DFT results

Within r²SCAN, LiCaSnN in I4mm is found to have a states at Fermi level with spin-orbit coupling of 0.22 per eV per atom.

HfTaCo2H6 in Amm2 was studied in r²SCAN, where its states at Fermi level with spin-orbit coupling equals 0.23 per eV per atom and its cohesive energy with spin-orbit coupling equals 3.91 eV/atom.